[r2SCAN+U] jimboite (Mn3(BO3)2), (001) facet, Mn-terminated, with 2 O beneath: outward shift δz of outer Mn atoms with respect to mid-slab = -0.27 Å
[r2SCAN meta-GGA] Pd2In3 (10-10) surface in P-3m1, #164, terminated by half a layer of In, with PdIn beneath: outward shift δz of outer In atoms with respect to mid-slab = 0.00 Å
[r2SCAN+U] BaCo2(AsO4)2 (01-12) surface in R-3, #148, O-terminated, with Co beneath: outward shift δz of outer O atoms with respect to mid-slab = 0.00 Å
[r2SCAN+rVV10] Sc2TeS2 (011) surface in Immm, #71, S-terminated, with Sc beneath: outward shift δz of outer S atoms with respect to mid-slab = -0.05 Å